Simulation summary

## P6_3/mmc BN (0001) covered by P6_3/mmc Be (0001)
r2SCAN+rVV10 results
remark: this method failed a lab check: work of separation
work of separation: 0.346 J/m^2

## I4mm BaSrTi2O6 (100) [perovskite (110)] covered by Pnma YScO3 (100)
r2SCAN+rVV10 results
work of separation: 2.76 J/m^2
minimum atom–atom distance between film and substrate: 1.98 Å
interface dipole potential: -0.154 eV

## P6_3/mmc AgCoO2 (10-10) covered by F-43m SiGe (110)
r2SCAN+rVV10 results
work of separation: 1.67 J/m^2
minimum atom–atom distance between film and substrate: 1.70 Å
interface dipole potential: 0.106 eV

## Fm-3m Cu (111) covered by Fd-3m TiW (110) [bcc (110)], fit 3
r2SCAN+rVV10 results
work of separation: 4.07 J/m^2
minimum atom–atom distance between film and substrate: 2.59 Å
work function difference (TiW minus Cu): -0.268 eV

## P6_3/mmc Ta3AlC2 (0001) covered by I4/mmm NbGa3 (001)
r2SCAN+rVV10 results
work of separation: 4.66 J/m^2
minimum atom–atom distance between film and substrate: 2.62 Å
work function difference (NbGa3 minus Ta3AlC2): -0.681 eV

## Ca (001) coating on Al-terminated Ti2AlN (0001)
r2SCAN+rVV10 results
work of separation: 1.47 J/m^2
adhesion energy W_ad (capped at twice the metal's surface energy): 1.10 J/m^2
contact angle: 0 °
interfacial distance: 2.49 Å

## I4/mcm CuAl2(211) on F-43m BN(110)
r2SCAN+rVV10 results
remark: this method failed a lab check: work of separation
work of separation: 1.37 J/m^2

## Pnma GeSe(100) on Fm-3m RbH(110)
r2SCAN+rVV10 results
work of separation: 0.543 J/m^2
minimum atom–atom distance between film and substrate: 1.66 Å
interface dipole potential: 2.65 eV

## Ia-3 AgSbF6 (110) covered by P-6m2 WC (10-11)
r2SCAN+rVV10 results
remark: this method failed a lab check: work of separation
work of separation: 2.89 J/m^2

## Pbam Bi2Al4O9(001) on Pm-3m SrTiO3(100), fit 2
r2SCAN+rVV10 results
work of separation: 0.983 J/m^2
minimum atom–atom distance between film and substrate: 2.01 Å
interface dipole potential: -1.05 eV

## Pnma BiCuS2 (001) covered by Fm-3m Au (110)
r2SCAN+rVV10 results
remark: this method failed a lab check: work of separation
work of separation: 1.02 J/m^2

## Zn (0001) coating on tetragonal zirconia-type HfO2 (001)
r2SCAN+rVV10 results
remark: this method failed a lab check: a work of adhesion's change between two substrates
work of separation: 0.460 J/m^2
adhesion energy W_ad (capped at twice the metal's surface energy): 0.457 J/m^2
contact angle: 102 °